InSbTe3 in R3m, No. 160, start: HSE06, carriers: holes by G0W0 from HSE06 → hole mass by G0W0, in the lightest direction 0.26 mₑ, hole mass by G0W0, in the heaviest direction 0.30 mₑ, assured density-of-states mass of the holes by G0W0 0.57 mₑ, complexity factor of the holes by G0W0 3.0, assured complexity factor of the holes by G0W0 3.0